Simulation summary

TiO (P-62m), Ir substituting for Ti (6-fold site), 1 in 18
functional: HSE03
electronic density of states near the Fermi level (within about 0.4 eV): 0.134 states/eV per atom

hexagonal Ti$_5$Sn$_3$ intermetallic (No. 193), Sb dopant on a Sn site (Sb$_\text{Sn}$), 1 out of 12
functional: LAK
electronic density of states near the Fermi level (within about 0.4 eV): 0.799 states/eV per atom

trigonal HfZrSbAs (No. 164)
functional: optB88-vdW
electronic density of states near the Fermi level (within about 0.4 eV): 0.317 states/eV per atom

tetragonal Y$_4$Rh intermetallic (No. 122)
functional: HSE06
remark: doubtful
electronic density of states near the Fermi level (within about 0.4 eV): 0.761 states/eV per atom
near-E$_F$ spin polarization: 7.93 %
highest spin magnetic moment among all atomic sites: 0.081 μB

YAlSi (I41md), neutral Ar interstitial, 30-atom cell
functional: HISS
electronic density of states near the Fermi level (within about 0.4 eV): 0.269 states/eV per atom

Sc9Al3N2 (P-3m1), neutral Sc vacancy (13-fold site), 28-atom cell
functional: mBEEF
electronic density of states near the Fermi level (within about 0.4 eV): 0.676 states/eV per atom

trigonal Ta$_4$V$_2$C$_3$ (tantalum vanadium carbide) (No. 156), neutral Ta vacancy (Vac$_\text{Ta}$) (site 2 of 4), 36 atoms/cell
functional: HSE06
electronic density of states near the Fermi level (within about 0.4 eV): 0.307 states/eV per atom

monoclinic BaAu$_8$Cu$_4$ intermetallic (No. 12), In dopant on an Au site (In$_\text{Au}$) (14-fold site), 1 out of 16
functional: HSE06
electronic density of states near the Fermi level (within about 0.4 eV): 0.242 states/eV per atom

rhombohedral V$_2$Te$_3$ (vanadium telluride) (No. 148)
functional: PBEsol
remark: not the ground state
electronic density of states near the Fermi level (within about 0.4 eV): 0.958 states/eV per atom
near-E$_F$ spin polarization: 60.00 %
highest phonon frequency at q = 0 for the cell used in the calculation: 242.1 cm^-1
highest spin magnetic moment among all atomic sites: 1.940 μB

cubic RuRh$_7$ intermetallic (No. 225), neutral Ru on the Rh site (Ru$_\text{Rh}$) (next to 12 Rh), 32 atoms/cell
functional: HSE12
electronic density of states near the Fermi level (within about 0.4 eV): 0.801 states/eV per atom

Ta4NbCN4 (P3m1), neutral Ta vacancy (site 2 of 4), 40-atom cell
functional: PBEsol
electronic density of states near the Fermi level (within about 0.4 eV): 0.354 states/eV per atom

Sc4IrCo2 (R-3m)
functional: HSE06
electronic density of states near the Fermi level (within about 0.4 eV): 0.502 states/eV per atom

Zr4Ag (I4/mmm), Cd substituting for Ag, 1 in 5
functional: OFR2
electronic density of states near the Fermi level (within about 0.4 eV): 1.028 states/eV per atom

orthorhombic LaScNi$_{10}$ intermetallic (No. 47), neutral Ni vacancy (V$_\text{Ni}$) (site 2 of 5), 24 atoms/cell
functional: PBEsol
electronic density of states near the Fermi level (within about 0.4 eV): 1.209 states/eV per atom
near-E$_F$ spin polarization: -24.04 %
net magnetic moment of the simulation cell (spin only): 4.893 μB
highest spin magnetic moment among all atomic sites: 0.421 μB

rhombohedral BaPdAg$_2$In$_4$ intermetallic (No. 166), Fe dopant on a Pd site (Fe$_\text{Pd}$), 1 out of 4
functional: WC
electronic density of states near the Fermi level (within about 0.4 eV): 0.438 states/eV per atom
near-E$_F$ spin polarization: -3.62 %
highest spin magnetic moment among all atomic sites: 2.318 μB

tetragonal HfCoAl$_5$ intermetallic (No. 123)
functional: WC
electronic density of states near the Fermi level (within about 0.4 eV): 0.350 states/eV per atom

monoclinic Ag$_5$F$_6$ (silver fluoride) (No. 12)
functional: HSE06
electronic density of states near the Fermi level (within about 0.4 eV): 0.281 states/eV per atom

tetragonal Fe$_2$PtAl$_3$ intermetallic (No. 123), neutral Al vacancy (V$_\text{Al}$) (14-fold site), 24 atoms/cell
functional: LDA
electronic density of states near the Fermi level (within about 0.4 eV): 0.752 states/eV per atom
near-E$_F$ spin polarization: -24.83 %
highest spin magnetic moment among all atomic sites: 1.376 μB

ZrCuSn (P31m)
functional: r2SCAN
electronic density of states near the Fermi level (within about 0.4 eV): 0.426 states/eV per atom

Rh2CuAl8 (C2/m)
functional: HSE06
electronic density of states near the Fermi level (within about 0.4 eV): 0.244 states/eV per atom

monoclinic Y$_4$GaTeSe$_2$ (No. 10), neutral Ga on the Te site (Ga$_\text{Te}$), 32 atoms/cell
functional: PBEsol
electronic density of states near the Fermi level (within about 0.4 eV): 0.407 states/eV per atom

tetragonal YScRuAg intermetallic (No. 99), neutral B interstitial (B$_\text{i}$), 32 atoms/cell
functional: HSEsol
electronic density of states near the Fermi level (within about 0.4 eV): 0.451 states/eV per atom

monoclinic Ni$_8$CuSn$_2$Sb (nickel copper tin antimonide) (No. 8)
functional: SOGGA11
electronic density of states near the Fermi level (within about 0.4 eV): 0.835 states/eV per atom

rhombohedral ordered Ge$_{0.125}$Si$_{0.875}$ (No. 166), Mg dopant on a Si site (Mg$_\text{Si}$) (next to 6 Si), 1 out of 28
functional: optB88-vdW
electronic density of states near the Fermi level (within about 0.4 eV): 0.491 states/eV per atom

rhombohedral LaPtNiAl intermetallic (No. 160), neutral Ni on the Pt site (Ni$_\text{Pt}$), 32 atoms/cell
functional: HSE06
electronic density of states near the Fermi level (within about 0.4 eV): 0.475 states/eV per atom

orthorhombic AgSn$_5$Sb$_4$ (silver tin antimonide) (No. 69), In dopant on a Sn site (In$_\text{Sn}$) (next to 1 Ag and 5 Sb), 1 out of 15
functional: LDA
electronic density of states near the Fermi level (within about 0.4 eV): 0.486 states/eV per atom

TiTaC (P3m1)
functional: LDA
electronic density of states near the Fermi level (within about 0.4 eV): 0.771 states/eV per atom

trigonal PtSeTe (No. 156)
functional: LDA (VWN)
electronic density of states near the Fermi level (within about 0.4 eV): 0.382 states/eV per atom

tetragonal Y$_2$Ni$_4$CuAs$_3$ (yttrium nickel copper arsenide) (No. 115)
functional: HISS
electronic density of states near the Fermi level (within about 0.4 eV): 0.306 states/eV per atom

HfGaAl2 (I4/mmm), neutral Hf vacancy, 36-atom cell
functional: optPBE-vdW
electronic density of states near the Fermi level (within about 0.4 eV): 0.355 states/eV per atom

rhombohedral BaMg$_2$Zn$_2$Ge$_2$ (barium magnesium zinc germanide) (No. 166), Sb dopant on a Ge site (Sb$_\text{Ge}$), 1 out of 8
functional: HSE06
electronic density of states near the Fermi level (within about 0.4 eV): 0.192 states/eV per atom

tetragonal Pd$_5$GaP (palladium gallium phosphide) (No. 123), Al dopant on a Ga site (Al$_\text{Ga}$), 1 out of 4
functional: HSE06
electronic density of states near the Fermi level (within about 0.4 eV): 0.122 states/eV per atom